Within HSE06 hybrid DFT, Cu₆WSiS₈ [No. 186] is found to have a calculated Eg of 2.23 eV. Within r2SCAN meta-GGA, Zr2Ta3Rh [P63/mmc] is found to have a Zr 4d electron count per atom (filled states) of 2.9, a barycentre of the filled part of the Zr 4d band referenced to the Fermi energy of -1.56 eV, a Ta 5d electron count per atom (filled states) of 4.0, a barycentre of the filled part of the Ta 5d band referenced to the Fermi energy of -1.93 eV, a Rh 4d electron count per atom (filled states) of 8.2 and a barycentre of the filled part of the Rh 4d band referenced to the Fermi energy of -3.40 eV. Within r2SCAN+rVV10, Sc₃ZrSb₄ [No. 65] is found to have a σ_abs/V for a small spherical nanoparticle in water at λ = 400–700 nm of 13 μm²/μm³ and a σ_abs/V for a small spherical nanoparticle in water at λ = 700–1350 nm of 6.1 μm²/μm³. Sc2MgPd [P4/mmm] was studied in r2SCAN meta-GGA, where its bare conduction-electron plasma energy Ep equals 3.81 eV, its minimum Drude plasma frequency over polarization directions equals 3.39 eV, its lowest volume plasmon energy Ep equals 11.71 eV, its plasmonic FOM (−Re ε/Im ε) at 633 nm equals 0.24, its αs (opaque sample) equals 42 % and its luminous transmittance of a 10 nm thick film equals 35 %. Dy₆Ni₂Ga [No. 71] was studied in r2SCAN meta-GGA, where its G equals 24.8 GPa, its tensile modulus equals 65.7 GPa, its Poisson's ratio equals 0.32, its D_calc equals 8.88 g/cm3, its bulk modulus of elasticity equals 61.6 GPa and its universal anisotropy equals 0.15. CeVO₄F [No. 12] was studied in r2SCAN meta-GGA, where its effective mass of holes at 4° to the ab-plane normal equals 2.0 m_0, its m* of holes at 4° from the a-axis equals 3.5 m_0 and its hole effective mass along b equals 17 m_0. filled skutterudite LaOs₄P₁₂ [No. 204] was studied in r2SCAN meta-GGA, where its real part of the dielectric function at 633 nm equals 22 and its Im(ε) at 633 nm equals 5.5. Within r2SCAN meta-GGA, Mg₃GaN [No. 221] is found to have a Mg-site Vzz of -3.74 ×10²¹ V/m², a magnesium electric field gradient (EFG) asymmetry parameter of 0.00, a size of the Mg NMR quadrupolar coupling CQ of 18.0 MHz, a Mg NQR frequency ν_NQR (highest line) of 5.40 MHz, a Ga-site Vzz of 0.00 ×10²¹ V/m² and a N-site Vzz of 0.00 ×10²¹ V/m².